DFT results

| Crystal | Space group | System | Functional | Remark | Workfunction [eV] |
|---|---|---|---|---|---|
| Zr5Cu2Al | I4/mmm | (100) surface, 4.3 Å film | hybrid DFT (HSE06) | - | 3.47 |
| AgSbSe3 | C2/m | (100) surface, 20.4 Å film | MS1 | - | 5.23 |
| AlCo$_{3}$Nb$_{2}$(10$\bar{1}$0) surface | P6$_{3}$/mmc, #194 | film 4.2 angstroms in thickness | HSEsol | - | 3.88 |
| CoSeS | P3m1 | sheet, 3 layers | rVV10 | doubtful | 5.48 |
| BaGa5 | P6/mmm | (10-10) surface, 7.9 Å film | DFT (PBEsol) | - | 4.01 |
| Al$_{3}$CuRu$_{2}$(100) surface | P4/nmm, #129 | film 6.3 angstroms in thickness | v2-sregTM | - | 4.88 |
| IrRu$_{2}$Sc$_{3}$ | - | (10-10) film, film thickness ~8 Å, {211}-oriented with respect to the parent cubic axes, Pt in place of the outermost Ir | MS-PBEl | - | 3.53 |
| AuYSi | - | (001) film, thickness t ≈ 12 Å (ordered-cell indices) | DFT (r2SCAN) | - | 3.09 |